Simulation summary

ZrAg2Ga [I4/mmm, tetragonal] was studied in OFR2, where its density of states within about 0.2 eV of the Fermi level equals 0.507 states/eV per atom and its mean Fermi velocity equals 4.582 10⁵ m/s.